{"formula": "V₃W₆Mo₂", "sg": "No. 12", "xc": "PBEsol", "remark": "without LO-TO splitting", "highest phonon wavenumber at q = 0 (without LO–TO splitting) [cm-1]": 276}
{"formula": "MnGa₂Se₄", "sg": "No. 82", "case": "spin spiral with a rotation angle of 90°", "xc": "HSE06", "magnetic moment [μ_B/atom]": 0.0}